{"compound": "Pd2Pt2In", "space_group": "C2/c", "method": "r²SCAN", "nearest neighbours (Pt–Pt) [Å]": 2.78, "nearest neighbours (Pd–Pt) [Å]": 2.79, "nearest neighbours (Pt–In) [Å]": 2.81}
{"compound": "orthorhombic V-Ir-Pt compound V₂Ir₃Pt", "space_group": "Cmmm", "method": "r²SCAN", "shear modulus [GPa]": 168, "Young's modulus [GPa]": 426, "Poisson ratio": 0.27, "density [g/cm³]": 17.3, "hydrostatic bulk modulus [GPa]": 305, "universal anisotropy index": 0.34}
{"compound": "monoclinic tin arsenide (Sn₆As₅)", "space_group": "C2/m", "method": "r2SCAN+rVV10", "unscreened plasma energy of free electrons [eV]": 4.86, "least unscreened plasma energy over polarisations [eV]": 4.21, "lowest plasmon [eV]": 15.48, "plasmonic quality −ε1/ε2 at 633 nm": 0.36, "sunlight absorbed by an opaque piece [%]": 29, "daylight through a 10 nm film [%]": 12}
{"compound": "NpSe2S", "space_group": "P21/m", "method": "r2SCAN+rVV10", "hole mass (along b) [m_e]": 0.24, "hole mass (along a) [m_e]": 0.28}
{"compound": "cubic iron iridium silicide (Fe₂IrSi)", "space_group": "F4̄3m", "method": "r²SCAN", "nearest neighbours (Fe–Fe) [Å]": 2.51, "nearest neighbours (Fe–Ir) [Å]": 2.51, "nearest neighbours (Fe–Si) [Å]": 2.51}
{"compound": "RbTl(SeH)2", "space_group": "I4/m", "method": "HSE", "calculated band gap [eV]": 2.33}
{"compound": "LaAgAuGe2", "space_group": "I-4m2", "method": "r²SCAN", "states at the Fermi level per eV per atom of its element (La 5d)": 0.40, "states at the Fermi level per eV per atom of its element (La 4f)": 0.092, "states at the Fermi level per eV per atom of its element (Ag 4d)": 0.059, "states at the Fermi level per eV per atom of its element (Au 5d)": 0.075, "states at the Fermi level per eV per atom of its element (Ge 4s)": 0.029, "states at the Fermi level per eV per atom of its element (Ge 4p)": 0.25}
{"compound": "tetragonal SrMg₂GeSi", "space_group": "I4mm", "method": "r²SCAN", "reflectance (450 nm) [%]": 46, "reflectance (550 nm) [%]": 51, "reflectance (633 nm) [%]": 49, "reflectance (650 nm) [%]": 48}
{"compound": "monoclinic BaAs₂Se₄", "space_group": "Cc", "method": "r2SCAN+rVV10", "electron density of states mass [m_e]": 3.2, "effective density of conduction states at 300 K [per cm³]": 1.4e+20, "distance to the next conduction band [eV]": 0.10, "hole mass [m_e]": 1.1, "hole density of states mass [m_e]": 1.2, "effective density of valence states at 300 K [per cm³]": 3.3e+19}
{"compound": "rhombohedral RbCmSe₂", "space_group": "R3̄m", "method": "r2SCAN+rVV10", "field gradient Vzz (Rb) [×10²¹ V/m²]": -4.82, "field gradient's asymmetry (Rb)": 0.00, "quadrupole coupling size (Rb) [MHz]": 15.6, "highest NQR line (Rb) [MHz]": 7.78, "field gradient Vzz (Se) [×10²¹ V/m²]": -0.171, "field gradient's asymmetry (Se)": 0.30}
{"compound": "tetragonal lanthanum iridium zinc silicide (La₂Ir₄ZnSi₃)", "space_group": "P4̄m2", "method": "r²SCAN", "quadrupole coupling size (Zn) [MHz]": 5.12, "highest NQR line (Zn) [MHz]": 1.54}
{"compound": "rhombohedral tin vanadium bromide (SnV₃Br₈)", "space_group": "R3̄m", "method": "r2SCAN+U+rVV10", "hole mass (along c) [m_e]": 34}